rev-vdW-DF2 predicts that the transition state for diffusion of Si into the Al-terminated γ-TiAl(110) surface (indices of the four-atom cell, 1.5 Si atoms/nm², between its most stable site up to 2.15 Å deep and that 2.15 to 5 Å deep) (remark: the saddle leads to a state with a displaced host atom) has a vibrational frequency of Si in the fixed host (lower of two modes across the path) of 356 cm⁻¹ and a vibrational frequency of Si in the fixed host (higher of two modes across the path) of 367 cm⁻¹. ωB97M-V//ωB97X-D3(BJ) predicts that gaseous Ge(MeCp)2 (name: bis(methylcyclopentadienyl)germanium) (remark: not checked against measurements) has a vertical ionization energy of 7.68 eV, an adiabatic ionization energy (the cation is rearranged) of 6.86 eV, an adiabatic electron affinity (the anion is rearranged) of 0.17 eV and an anion vertical detachment energy (the anion is rearranged) of 1.34 eV.